Crystal	Case	Functional	Remark	Orders of magnitude by which uptake on Mo(110) is faster than on SiO₂ at 150 °C
bare Mo(110) versus amorphous SiO2 with 4.1 OH per nm²	initial uptake of tricarbonyl(trimethylenemethane)ruthenium after the inhibitor butanal (100 Pa; a full layer wherever it stays), precursor at 10 Pa	transition-state theory on rev-vdW-DF2//r2SCAN+rVV10 (no better than guessing on published processes)	this method missed its lab check on sticking probabilities; first steps on ideal surfaces, not a film's selectivity; one patch of a glass that a learned potential made; the reference surface relaxed to a lower form; the slab has a lower form; this approach missed its lab check on selectivity; uptake on Mo(110) may be too high	-33.1